First-principles data

| crystal | symmetry | case | method | remark | result |
|---|---|---|---|---|---|
| Li4HF3 | Pm-3m | - | PBEsol | - | softest optical mode frequency at q = 0 (negative if unstable) 236.6 cm⁻¹; mean high-frequency relative permittivity 2.357; mean long-wavelength refractive index 1.535; optical anisotropy Δn (n<sub>e</sub> − n<sub>o</sub>) 0.000 |
| Ca8Pd | Fm-3m | - | LDA | - | softest optical mode frequency at q = 0 (negative if unstable) 65.82 cm⁻¹ |
| orthorhombic Ge<sub>2</sub>MoNi<sub>2</sub>Si<sub>4</sub> | C222, #21 | - | PET-OMat-S (machine-learned potential) | - | softest optical mode frequency at q = 0 (negative if unstable) -67.31 cm⁻¹ |
| tetragonal MnPd<sub>4</sub>Zr<sub>3</sub> | P4/mmm, #123 | - | MACE-MPA-0 (machine-learned potential) | - | softest optical mode frequency at q = 0 (negative if unstable) 54.55 cm⁻¹ |
| tetragonal BaCu<sub>2</sub>F<sub>2</sub>S<sub>2</sub>Sr | P4mm, #99 | - | LDA | - | softest optical mode frequency at q = 0 (negative if unstable) 80.57 cm⁻¹ |
| trigonal Cd<sub>4</sub>S<sub>2</sub>SeTe | P3m1, #156 | uniaxially strained by -3% along [0001], zero transverse strain | MACE-MPA-0 (machine-learned potential) | - | softest optical mode frequency at q = 0 (negative if unstable) 24.66 cm⁻¹ |
| SrOsF6 | R-3m | - | HSE06 | - | softest optical mode frequency at q = 0 (negative if unstable) -427.7 cm⁻¹ |
| tetragonal Hf<sub>4</sub>Mn<sub>5</sub>W | P4/mmm, #123 | - | r²SCAN | doubtful | softest optical mode frequency at q = 0 (negative if unstable) 44.49 cm⁻¹ |